DFT (r2SCAN) predicts that orthorhombic Zr<sub>2</sub>PtGa<sub>3</sub> [Fmmm] has a volume of 17 Å^3/atom.
DFT (r2SCAN) gives orthorhombic Ra<sub>2</sub>CmO<sub>4</sub> [Pbam] a volume of 20 Å^3/atom.